Simulation summary

La10Sn3As3 (#189)
functional: r²SCAN
volume scaling exponent of the magnetic moment: 7.46
incompressibility K: 54.3 GPa

Hf3RhO (#63)
functional: r²SCAN
imaginary part of the interband dielectric function at 3 eV: 11
imaginary part of the interband dielectric function at 5 eV: 9.2

PaC2 (I4/mmm)
functional: r²SCAN
remark: elastically unstable
elastic stiffness constant C11: 264 GPa
elastic stiffness constant C12: 168 GPa
elastic stiffness constant C13: 62.6 GPa
elastic stiffness constant C33: 655 GPa
elastic stiffness constant C44: -39.8 GPa
elastic stiffness constant C66: 109 GPa

Ti4Mn3Ru (#123)
functional: r²SCAN
plasma frequency ωp: 4.19 eV
RMS Fermi velocity: 3.76 ×10⁵ m/s
figure of merit ρ0λ: 11.4 ×10⁻¹⁶ Ω m²
min. plasma freq.: 2.91 eV
largest principal plasma frequency: 4.70 eV
ρλ along the most favorable axis: 8.77 ×10⁻¹⁶ Ω m²

Cs2NaErF6 (#225)
functional: r²SCAN
bulk modulus B: 39 GPa

Dy2RhSi3 (#194)
functional: r²SCAN
unscreened Drude plasma frequency ħω_p: 2.89 eV
lowest plasmon excitation energy: 16.35 eV
solar absorptance at zero transmittance: 48 %
visible light transmittance of a 10 nm film: 25 %
width of the photon-energy range with hyperbolic dispersion: 0.00 eV
absorptive part ε2 of the interband dielectric function averaged from 800 to 2500 nm: 24

ScGaSn2 (#123)
functional: r²SCAN
CIE L*: 87
CIELAB a*: 0.00
b* coordinate in CIELAB colour space: 3
C*: 3

Y2Ir3PdGe4 (#115)
functional: r²SCAN
spectral reflectance R(λ) at 450 nm: 40 %
spectral reflectance R(λ) at 550 nm: 50 %
spectral reflectance R(λ) at 633 nm: 56 %
spectral reflectance R(λ) at 650 nm: 58 %

Ba2Cu2TeSeF2 (#99)
functional: r²SCAN
density: 6.17 g/cm³

BaCuScSe3 (#63)
functional: r²SCAN
centre of gravity of the occupied Se 4p states with respect to the top of the valence band: -3.00 eV

LaMg8Cu4 (#139)
functional: r²SCAN
ρλ product along the least favorable axis: 15.4 ×10⁻¹⁶ Ω m²

Mg4RuPtSi2 (P-6m2)
functional: r²SCAN
spectral reflectance R(λ) at 450 nm: 46 %
spectral reflectance R(λ) at 550 nm: 49 %
spectral reflectance R(λ) at 633 nm: 47 %
spectral reflectance R(λ) at 650 nm: 49 %

Y2IrPdGa4 (#38)
functional: r²SCAN
optical dielectric constant (real part, 633 nm): -0.26
ε2 at 633 nm: 16

TiW (Cmmm)
functional: r²SCAN
volume: 16 A^3/atom

CaIrCuGe2 (I-4m2)
functional: r²SCAN
spectral reflectance R(λ) at 450 nm: 33 %
spectral reflectance R(λ) at 550 nm: 32 %
spectral reflectance R(λ) at 633 nm: 59 %
spectral reflectance R(λ) at 650 nm: 61 %

Ba4PdZn (C2/c)
functional: r²SCAN
density of states at the Fermi energy: 0.74 per eV per atom

Ta2GeC (P63/mmc)
functional: r²SCAN
remark: metallic, and in good metals electrons carry most of the heat
κe (Wiedemann–Franz, 300 K): 40 W m⁻¹ K⁻¹
bulk-to-shear modulus ratio: 1.98
longitudinal wave velocity: 5.37 km s⁻¹
vt: 2.95 km s⁻¹
average elastic wave velocity vm: 3.29 km s⁻¹
Debye characteristic temperature: 405 K
minimal lattice thermal conductivity (k_min): 1.1 W m⁻¹ K⁻¹

Sr5As2OSe (#36)
functional: r²SCAN+rVV10
elastic stiffness constant C11: 89.5 GPa
elastic stiffness constant C12: 33.8 GPa
elastic stiffness constant C13: 34.9 GPa
elastic stiffness constant C22: 55.6 GPa
elastic stiffness constant C23: 24.8 GPa
elastic stiffness constant C33: 51.0 GPa

K2HgGeO4 (#82)
functional: r²SCAN
effective hole mass parallel to the ab plane: 8.2 mₑ
m*h,∥c: 8.3 mₑ

La2NiPd3Sb4 (#115)
functional: r²SCAN
magnitude of the Ni quadrupole coupling constant: 1.68 MHz
maximum nickel nuclear quadrupole resonance (NQR) frequency: 0.839 MHz

YScAl4 (F-43m)
functional: r²SCAN
volume: 19 A^3/atom

ScNpBr6 (#12)
functional: r²SCAN+rVV10
site-projected magnetic moment of Np: 3.74 μ_B

μ-Nb7Ni6
functional: r²SCAN
E_f: -0.2 eV/atom

RbC2O2 (C2/m)
functional: r²SCAN shifted to the HSE06 gap
refractive index at 43° from [001] at a wavelength of 589 nm: 1.45
index of refraction at 40° to the a-axis for a wavelength of 589 nm: 1.89
refractive index nb at 589 nm: 1.90